Simulation summary

Q: What does GGA-PBEsol give for the beryllium interstitial in InGaZnO4 (IGZO) in P2/m (with its cations ordered, in the lowest form on its migration path) (remark: a rival form or path lies close; not checked against measurements)?
A: The P_min (q = +2, EF at VBM), lowest principal value of the elastic dipole tensor Pij (P > 0 for expansion) is -1.8 eV, the intermediate principal component of the defect elastic dipole in charge state +2, Fermi energy at the valence-band maximum, positive for a defect that expands the host is 4.0 eV and the maximum principal elastic dipole, charge +2, EF − E_VBM = 0 (positive for expansion) is 23.0 eV.

Q: What does r2SCAN on r2SCAN+rVV10 geometries give for one Kr atom in low-density amorphous SiO2 (at one cell's bottleneck, in a ring of 10 Si and 10 O atoms, centred 2.87 Å from the nearest atom of the undisturbed glass, closest contact Kr to O 3.01 Å) (remark: not checked against measurements; the glass is a bond-switching model)?
A: The Ea for permeation (highest transition state on the easiest route through the glass vs. the free gas) is 0.24 eV and the diffusion activation energy ED (maximum along the most favourable pathway through the glass, measured from the most stable site) is 0.33 eV.